Rh3Co2Al5 (space group P2/m, No. 10) | LDA | computed energy gap 0.00 eV
Sc2ZrZn (space group P4/mmm), neutral Sc-on-Zr antisite, 32-atom cell | rev-vdW-DF2 | average DOS within approximately ±0.4 eV of the Fermi level 1.113 states/eV per atom